(110)-oriented ZnSnSb₂ surface (I4̄2d), 8.8 Å film
functional: AM05
ionization potential (IP): 4.42 eV

Hf₃ZrSe₈ (C2/m), 2D sheet, 1 layer
functional: DFT-LDA
computed minimum direct energy gap: 0.422 eV

Lu₂YN₃ (Immm), neutral Y antisite on the Lu site (YLu), 30-atom cell, from the pure elements
functional: DFT (PBE)
remark: doubtful
E_form: 0.14 eV

Cd2Zn4S3Te3 (Cm), In substituting for Cd (next to 2 S and 2 Te), 1 in 6
functional: r2SCAN meta-GGA
a: 13.86 Å
b: 4.212 Å
length of lattice vector c: 11.85 Å
doped-site bond distance d_avg, averaged over the 4 nearest neighbours: 2.710 Å
atomic volume change ΔΩ/Ω_0: 0.929 %